First-principles data

Compound	Symmetry	Case	Theory	Remark	Result
CuSn2	Fm-3m	(311) surface, 9.6 Å film	r²SCAN	-	density of states within about 0.2 eV of the Fermi level 0.418 states/eV per atom
tetragonal K10PdPtAg2O4	I4/mmm	-	HSE	doubtful: it includes the strain energy of another functional's geometry	formation energy -0.7 eV/atom
rhombohedral Cd2SSe	R3m	neutral Se_S defect (site 4 of 4), 48-atom cell, from the pure elements	r²SCAN+rVV10	doubtful: it includes the strain energy of another functional's geometry	formation energy 0.2 eV
monoclinic Mg3Ag2Ga9	C2/m	In_Ag defect, 1 in 4	r²SCAN	-	lattice constant a 12.98 Å; lattice constant b 9.972 Å; lattice constant c 4.233 Å; mean distance from the doped site to its 11 nearest neighbours 2.951 Å; change in volume per atom 2.976 %
tetragonal Sr2Pt3AuGe4	P-4m2	-	OFR2	-	density of states within about 0.4 eV of the Fermi level 0.437 states/eV per atom
(10-10) hexagonal Mg3La3Au2In surface	P-62m	13.1 Å film	r²SCAN	-	density of states within about 0.2 eV of the Fermi level 0.746 states/eV per atom
orthorhombic TaNb5Ru6	Immm	-	GGA-PBEsol	-	volume 15 Å³/atom
monoclinic Fe5Sn	C2/m	-	r²SCAN	-	shortest distance between two atoms 2.441 Å
hexagonal WCo5	P-62m	-	r²SCAN	-	density of states within about 0.2 eV of the Fermi level 0.958 states/eV per atom; spin polarisation near the Fermi level -39.34 %; largest spin moment on one atom 1.550 μB
(110) tetragonal Y2ZrAs3 surface	I4/mmm	11.2 Å film	HISS	doubtful: it includes the strain energy of another functional's geometry	surface energy 0.7 J/m2
tetragonal Pt2Ni2GeSi	P4mm	Pd_Ni defect, 1 in 8	HSE	-	substitution energy 0.1 eV
VRuAg2	P4/nmm	(101) surface, 8.6 Å film	r²SCAN	-	density of states within about 0.2 eV of the Fermi level 0.453 states/eV per atom
hexagonal Mg2Ga	P-62m	Sn_Mg defect (13-fold site), 1 in 18	GGA-PBEsol	doubtful	density of states within about 0.4 eV of the Fermi level 0.345 states/eV per atom
(100) tetragonal TiRh2Al surface	I4/mmm	4.1 Å film	mBEEF	-	density of states within about 0.2 eV of the Fermi level 0.748 states/eV per atom
monoclinic GaSnBi	Cm	-	HSE	doubtful: the k-mesh, or the interpolation on it, may be too coarse	volume 26 Å³/atom
monoclinic Hf2SnSe6	C2/m	two-dimensional structure, 1 layer	optB88-vdW	-	ionization energy 6.1 eV